Computed values

According to DFT-PBEsol, the point defect N_O (next to 2 Hf and 1 Sn) in tetragonal HfSnO4 in I41md (6.25% N) has a calculated largest spacing between adjacent energy levels near the Fermi level of 1.020 eV and a calculated E_gap (HOMO-LUMO) of 0.619 eV.

According to DFT-r2SCAN, monoclinic Bi2Sb2S3Te3(010) surface in Cm (4.1 Å film) has a calculated minimum direct energy gap of 1.712 eV.